Simulation summary

Sn$_3$As$_2$Te$_6$ (R$\bar{3}$m)
functional: r²SCAN+rVV10
net magnetic moment: 0.00 μB/atom

ordered Ge$_{0.5}$Si$_{0.5}$O$_2$ (P3$_1$21), interstitial gallium
functional: the study of a defect (r²SCAN, against HSE06's band edges)
defect's formation energy in mid-gap, under the growth that favours it: 3.21 eV
interstitial's formation energy in mid-gap, from its element: 2.08 eV

InRh$_2$S$_4$ (Fd$\bar{3}$m)
functional: DFT-r2SCAN
volume: 19.6 Å³/atom

Pb$_4$TeCl$_6$ (Imm2)
functional: DFT-HSE06
calculated least direct gap: 2.75 eV